First-principles data

crystal & space group & case & theory & unit-cell edge length a [Å] & cell length b [Å] & c-axis length [Å] & average distance from the dopant site to its 6 nearest neighbors [Å] & ΔV_atom/V_atom [%] \\
\hline
ordered YSc2.5In0.5N4 & #21 & cadmium dopant on a scandium site (site 4 of 4), 1-in-10 replacement & r²SCAN & 6.603 & 9.240 & 6.610 & 2.444 & 1.090 \\